Calculated properties

When a surface N atom (bonded to 2 H and Si, and to Hf of the adsorbate; donating an H bond to N; level with the adsorbate-free surface's top heavy atom) beside intact adsorbed HfCl4 on β-Si3N4 (0001) facet functionalized with NH2 at 6.0/nm² and NH at 6.0/nm² (surface coverage 0.67 nm⁻²) is calculated with HSE06 ΔSCF on r2SCAN+rVV10 geometries (remark: its lab check passed, but had no case like this), the E_B(N 1s) (adsorbate-free surface E_vac = 0, calibrated to one experimental line) is 402.77 eV and the N 1s CLS relative to the substrate component is 2.33 eV.
When an N atom (bonded to 2 C, and to Ru of the surface) of intact adsorbed pyridine on Ru(0001) with one hcp-bound O atom per four top-layer Ru atoms (2×2 periodicity) (surface coverage 0.99 nm⁻²) is calculated with r2SCAN ΔSCF on r2SCAN+rVV10 geometries (remark: its lab check passed, but had no case like this), the N 1s XPS peak position on a Fermi-referenced binding-energy scale calibrated with one measured line is 399.23 eV.
When an N atom (bonded to 2 H and N, and to Al of the surface) of intact adsorbed N2H4 on bare α-Al2O3(0001) (coverage 0.73 per nm²) is calculated with HSE06 ΔSCF on r2SCAN+rVV10 geometries, the E_B(N 1s) (adsorbate-free surface E_vac = 0, calibrated to one experimental line) is 407.23 eV.
When an N atom (in C8H20HfN2; bonded to 2 C and Hf, and to Hf of the surface) of the adsorbed product of the step O-H* + O-Hf(NEt2)3* → (O)2Hf(NEt2)2* + HNEt2 (earlier: Hf(NEt2)4 binds at O-H and loses NEt2 as HNEt2) on hydroxylated (-111) face of monoclinic-phase HfO2 bearing 2.3 terminal and 2.3 bridging OH groups per square nanometer (surface coverage 0.76 nm⁻²) is calculated with PBEsol ΔSCF on r2SCAN+rVV10 geometries (remark: its lab check passed, but had no case like this; the product may have lower forms), the E_B(N 1s) (adsorbate-free surface E_vac = 0, calibrated to one experimental line) is 402.85 eV.
We ran PBEsol ΔSCF on r2SCAN+rVV10 geometries on a surface N atom (bonded to 4 Ta, and to C of the adsorbate; 0.3 Å above the adsorbate-free surface's top heavy atom) beside intact adsorbed HCOOH on bare, distorted (100) surface of cubic TaN (surface coverage 0.65 nm⁻²) (remark: its lab check passed, but had no case like this; the thin slab distorts; the surface is metastable, as it has a lower form; the slab is probably too thin, so it may be 0.4 eV off; at best metastable, as a reacted form is lower) and found that its N 1s XPS peak position on a Fermi-referenced binding-energy scale calibrated with one measured line is 398.53 eV and its N 1s CLS relative to the substrate component is -0.10 eV.
We ran r2SCAN ΔSCF on r2SCAN+rVV10 geometries on an N atom (in C2H6N; bonded to 2 C, and to Si of the surface) of reacted Sn(NMe2)4 (split into C6H18N3Sn (on Ge) and C2H6N (on Si)) on H/Si0.5Ge0.5(100)-(2×1) with two H per dimer, one on each atom (surface coverage 0.82 nm⁻²) (remark: its lab check passed, but had no case like this; one random arrangement of the alloy; other products may be lower) and found that its E_B(N 1s) (adsorbate-free surface E_vac = 0, calibrated to one experimental line) is 402.79 eV.
We ran HSE06 ΔSCF on r2SCAN+rVV10 geometries on a surface N atom (bonded to 3 Ga, and to Si of the adsorbate; 0.1 Å above the adsorbate-free surface's top heavy atom) beside reacted SiH2Cl2 (split into ClH2Si (on Ga and N) and Cl (on Ga)) on clean (10-10) surface of GaN (surface coverage 1.01 nm⁻²) (remark: its lab check passed, but had no case like this; other products may be lower) and found that its E_B(N 1s) (adsorbate-free surface E_vac = 0, calibrated to one experimental line) is 402.63 eV and its N 1s CLS relative to the substrate component is 0.84 eV.
We ran r2SCAN ΔSCF on r2SCAN+rVV10 geometries on an N atom (bonded to 3 C and In) of intact adsorbed (3-dimethylaminopropyl)dimethylindium on bare amorphous InGaZnO4 (coverage 0.86 per nm²) (remark: its lab check passed, but had no case like this; one small patch, and a learned potential made the glass; partly dissociated, with a bond stretched by over 18%; at best metastable, as a reacted form is lower) and found that its E_B(N 1s) (adsorbate-free surface E_vac = 0, calibrated to one experimental line) is 406.64 eV.
We ran r2SCAN ΔSCF on r2SCAN+rVV10 geometries on a surface N atom (bonded to 2 H and Al, and to Al of the adsorbate; donating 2 H bonds to N; level with the adsorbate-free surface's top heavy atom) beside the adsorbed product of the step N-AlMe(OiPr)* + NH3 → N-Al(NH2)(OiPr)* + CH4 (earlier: AlMe2(OiPr) monomer binds at N-H and loses Me as CH4) on AlN(10-10) slab with each top Al terminated by a single NH2 and each top N by a single H (surface coverage 1.08 nm⁻²) (remark: its lab check passed, but had no case like this; the product may have lower forms) and found that its E_B(N 1s) (adsorbate-free surface E_vac = 0, calibrated to one experimental line) is 402.72 eV, its N 1s CLS relative to the substrate component is 1.86 eV, its initial-state part of BE(N 1s) − BE(substrate N 1s) is 0.83 eV and its final-state term of ΔE_B(N 1s) relative to the substrate peak is 1.03 eV.
We ran r2SCAN ΔSCF on r2SCAN+rVV10 geometries on an N atom (in C8H25MoN4; bonded to H, 2 C and Mo) of reacted Mo(NMe2)4 (turned into C8H25MoN4 (with H from the slab, on O)) on amorphous SiO2 surface at a coverage of 4.1 OH per nm² (surface coverage 0.69 nm⁻²) (remark: its lab check passed, but had no case like this; one small patch, and a learned potential made the glass; the surface is metastable, as it has a lower form; other products may be lower) and found that its E_B(N 1s) (adsorbate-free surface E_vac = 0, calibrated to one experimental line) is 404.91 eV.
We ran r2SCAN ΔSCF on r2SCAN+rVV10 geometries on a surface N atom (bonded to 5 Ti, and to Mo of the adsorbate; level with the adsorbate-free surface's top heavy atom) beside intact adsorbed MoF6 on bare TiN(100) (coverage 0.86 per nm²) (remark: its lab check passed, but had no case like this) and found that its N 1s XPS peak position on a Fermi-referenced binding-energy scale calibrated with one measured line is 397.25 eV, its N 1s CLS relative to the substrate component is 0.03 eV, its initial-state part of BE(N 1s) − BE(substrate N 1s) is 0.06 eV and its final-state term of ΔE_B(N 1s) relative to the substrate peak is -0.03 eV.
We ran PBEsol ΔSCF on r2SCAN+rVV10 geometries on an N atom (bonded to 2 C) of intact adsorbed 1,2,4-triazole on adsorbate-free Cu(111) (surface coverage 1.14 nm⁻²) (remark: its lab check passed, but had no case like this; a charge-transfer final state, so the main line may lie higher) and found that its N 1s XPS peak position on a Fermi-referenced binding-energy scale calibrated with one measured line is 399.29 eV.
We ran LAK ΔSCF on r2SCAN geometries on an N atom (bonded to 5 Ti at 2.06 to 2.14 Å; in the electrode's outer plane) in a stack of amorphous ZrO2 capacitor with TiN(001) electrodes (remark: atoms' shifts narrowly missed their lab check; one small model of the interface; the stack has a lower, rebuilt form) and found that its Fermi-level-referenced N 1s binding energy (calibrated with one measured line) is 396.56 eV and its N 1s chemical shift from the mean binding energy in the electrode interior is -0.52 eV.
When an N atom (bonded to H and 2 C, and to Ir of the surface) of intact adsorbed pyrrole on bare Ir(111) (coverage 0.98 per nm²) is calculated with PBEsol ΔSCF on r2SCAN+rVV10 geometries (remark: its lab check passed, but had no case like this), the N 1s XPS peak position on a Fermi-referenced binding-energy scale calibrated with one measured line is 400.38 eV.
When an N atom (bonded to N, and to Si and 2 Ti of the surface; one of 2 alike) of intact adsorbed N2 on clean (001)-oriented C54 TiSi2 surface (surface coverage 0.64 nm⁻²) is calculated with PBEsol ΔSCF on r2SCAN+rVV10 geometries (remark: its lab check passed, but had no case like this; the thin slab distorts; the surface is metastable, as it has a lower form; a bond of the surface opens), the N 1s XPS peak position on a Fermi-referenced binding-energy scale calibrated with one measured line is 398.31 eV.
We ran PBEsol ΔSCF on r2SCAN+rVV10 geometries on an N atom (bonded to 2 C and Ti) of intact adsorbed Ti(NMe2)4 on adsorbate-free Mo(110) (surface coverage 0.89 nm⁻²) (remark: its lab check passed, but had no case like this; the hole is probably overscreened in this small cell; a charge-transfer final state, so the main line may lie higher) and found that its N 1s XPS peak position on a Fermi-referenced binding-energy scale calibrated with one measured line is 398.16 eV.